Simulation summary

r²SCAN molecular dynamics gives the Si knock-on in Si$_3$N$_4$ (β-Si3N4 structure, bonded to 4 N, 182-atom cell at 0 K, kicked along [0.18 -0.36 0.18 -1], 49° from pointing at a bonded neighbour, on a line that passes 0.8 Å from the Si atom 4.1 Å ahead) a greatest kinetic energy of any other atom (after a recoil of 35.7 eV) of 3.0 eV, a greatest kinetic energy of any other atom (after a recoil of 42.8 eV) of 5.0 eV, a greatest kinetic energy of any other atom (after a recoil of 51.4 eV) of 7.8 eV, a greatest kinetic energy of any other atom (after a recoil of 61.6 eV) of 11.4 eV, a greatest kinetic energy of any other atom (after a recoil of 67.5 eV) of 13.4 eV and a greatest kinetic energy of any other atom (after a recoil of 74 eV) of 15.9 eV.
r²SCAN molecular dynamics gives the Mg knock-on in magnesium oxide (MgO) [Fm$\bar{3}$m] ([-0.03 0.87 1] knock-on in a 184-atom cell at 0 K, 6-fold coordinated by O, launched 41° from the vector to a bonded neighbour, initial line of flight passing 0.2 Å from the Mg atom 3.0 Å ahead) a greatest kinetic energy of any other atom (after a recoil of 11.9 eV) of 2.1 eV, a greatest kinetic energy of any other atom (after a recoil of 17.2 eV) of 4.1 eV, a greatest kinetic energy of any other atom (after a recoil of 20.6 eV) of 6.0 eV, a greatest kinetic energy of any other atom (after a recoil of 24.8 eV) of 8.6 eV, a greatest kinetic energy of any other atom (after a recoil of 29.7 eV) of 12.1 eV and a greatest kinetic energy of any other atom (after a recoil of 35.7 eV) of 17.0 eV.
r²SCAN molecular dynamics predicts that the Si knock-on in Si [Fd$\bar{3}$m] (T = 0 K, 144 atoms, CN = 4 (Si), initial velocity along [0.78 0.26 1], 25° off the PKA→bonded neighbor vector, impact parameter b = 0.9 Å to Si 3.7 Å ahead) has a greatest kinetic energy of any other atom (after a recoil of 18.8 eV) of 7.8 eV and a greatest kinetic energy of any other atom (after a recoil of 20.6 eV) of 8.4 eV.
r²SCAN molecular dynamics gives the N knock-on in aluminum nitride (AlN) [P6$_3$mc] (wurtzite phase, primary knock-on atom with 4 Al nearest neighbors, 192-atom simulation cell, T = 0 K, initial velocity along [0.11 0.08 -0.19 -1], 10° from the vector to a nearest neighbor, aimed 0.3 Å wide of the Al atom 1.9 Å ahead) a greatest kinetic energy of any other atom (after a recoil of 35.7 eV) of 21.2 eV, a greatest kinetic energy of any other atom (after a recoil of 42.8 eV) of 26.0 eV, a greatest kinetic energy of any other atom (after a recoil of 46.9 eV) of 28.5 eV and a greatest kinetic energy of any other atom (after a recoil of 51.4 eV) of 31.5 eV.
r²SCAN molecular dynamics predicts that the O knock-on in aluminum oxide (Al$_2$O$_3$) (corundum-type, 4-fold Al coordination, 190-atom cell, T = 0 K, launched along [0.96 -1 0.04 0.74] at 29° to the vector to a bonded neighbor, aimed to pass 0.8 Å from the O atom 2.6 Å ahead) has a greatest kinetic energy of any other atom (after a recoil of 11.9 eV) of 2.8 eV, a greatest kinetic energy of any other atom (after a recoil of 17.2 eV) of 4.1 eV, a greatest kinetic energy of any other atom (after a recoil of 20.6 eV) of 4.9 eV, a greatest kinetic energy of any other atom (after a recoil of 24.8 eV) of 5.8 eV, a greatest kinetic energy of any other atom (after a recoil of 29.7 eV) of 6.8 eV and a greatest kinetic energy of any other atom (after a recoil of 35.7 eV) of 7.9 eV.